Task: estimate the DFT (r2SCAN) result for CdMg2O3 (C2/c).
Answer: ⟨d⟩ from the Cd site to its 6 NNs 2.291 Å

Q: What does hybrid DFT (HSE06) give for BiCdS2I (C2/m)?
A: The ⟨d⟩ from the Cd site to its 6 NNs is 2.830 Å.

Task: estimate the DFT (r2SCAN) result for Nb2Cd3O8 (C2/m).
Answer: ⟨d⟩ from the Cd site to its 6 NNs 2.307 Å